DFT results

one Mg atom filling a single Si vacancy in the uppermost plane of the Ni/Si-terminated NiSi (111) facet, axes chosen so that b < a < c; rev-vdW-DF2; signed vertical distance of Mg above the clean slab's top atoms: 0.33 angstrom; off-site displacement of Mg: 0.40 angstrom; nearest Mg–Ni separation: 2.57 angstrom; nearest Mg–Si separation: 2.76 angstrom; Bader charge of the magnesium atom: 1.39 e; maximum host-atom displacement: 0.15 angstrom
a-InGaZnO (In:Ga:Zn = 1:2:1), In atom (bonded to 6 O; 3.87 Å from the defect) at an O vacancy (charge +2; the missing O was bonded to 1 In and 2 Ga; nearest metals Ga at 2.1 Å, In at 2.4 Å, Ga at 2.5 Å, Ga at 3.2 Å and Ga at 3.4 Å); LAK on r²SCAN geometries (remark: such values missed their lab check, which had only other elements; a learned potential made the glass); ¹¹⁵In quadrupolar coupling constant C_Q: -315 MHz